Calculated properties

CH2F2 adsorbed on Rh(111) | rev-vdW-DF2 | ΔE$_{ZPE}$,ads 0.01 eV | Bader charge on the adsorbate (net) -0.04 e | change in work function due to adsorption of one adsorbate per 1.01 nm² -0.42 eV | highest harmonic wavenumber of the adsorbate 3012 cm⁻¹
SiBrI$_3$ adsorbed on the Si-terminated TiSi(210) surface (b < c < a) | rev-vdW-DF2 (remark: an adsorbate has partly split; some starts fell apart, so it may be short-lived) | ΔE$_{ZPE}$,ads -0.02 eV | Bader charge on the adsorbate (net) -0.88 e | change in work function due to adsorption of one adsorbate per 0.97 nm² 0.73 eV | highest harmonic wavenumber of the adsorbate 353 cm⁻¹
TiF$_3$ adspecies on the Si termination of C54 TiSi$_2$(111) | rev-vdW-DF2 | ΔE$_{ZPE}$,ads 0.03 eV | Bader charge on the adsorbate (net) 0.01 e | change in work function due to adsorption of one adsorbate per 1.36 nm² 0.44 eV | highest harmonic wavenumber of the adsorbate 716 cm⁻¹
atomic F adsorbed on Si-terminated hexagonal MoSi2(10-11) | rev-vdW-DF2 | ΔE$_{ZPE}$,ads 0.05 eV | Bader charge on the adsorbate (net) -0.88 e | change in work function due to adsorption of one adsorbate per 1.07 nm² 0.20 eV | highest harmonic wavenumber of the adsorbate 592 cm⁻¹
SiCl$_4$ adsorbed on the Si-terminated HfSi(210) surface (b < c < a) | rev-vdW-DF2 | ΔE$_{ZPE}$,ads 0.01 eV | Bader charge on the adsorbate (net) -0.11 e | change in work function due to adsorption of one adsorbate per 1.07 nm² -0.42 eV | highest harmonic wavenumber of the adsorbate 593 cm⁻¹
NO adsorbed on Si-terminated IrSi(011) (axes b < a < c) | rev-vdW-DF2 | ΔE$_{ZPE}$,ads 0.05 eV | Bader charge on the adsorbate (net) -1.09 e | change in work function due to adsorption of one adsorbate per 1.57 nm² 0.15 eV | highest harmonic wavenumber of the adsorbate 855 cm⁻¹
PtF$_5$ adsorbed at the (011) face of PtSi with Si termination (axis convention b < a < c) | rev-vdW-DF2 (remark: some starts fell apart, so it may be short-lived) | ΔE$_{ZPE}$,ads -0.01 eV | Bader charge on the adsorbate (net) -1.86 e | change in work function due to adsorption of one adsorbate per 1.58 nm² 1.16 eV | highest harmonic wavenumber of the adsorbate 554 cm⁻¹
RuO$_2$ adsorbed on Ru/Si-terminated CsCl-type RuSi(110) | rev-vdW-DF2 (remark: the surface itself rearranges) | ΔE$_{ZPE}$,ads 0.07 eV | Bader charge on the adsorbate (net) -2.03 e | change in work function due to adsorption of one adsorbate per 0.97 nm² 0.02 eV | highest harmonic wavenumber of the adsorbate 693 cm⁻¹